La$_{4}$TaN$_{5}$ (space group I4, no. 79) was studied in r2SCAN meta-GGA, where its wavelength of the reflectance dip equals 640 nm and its reflectance R(λ$_{dip}$) equals 13 %.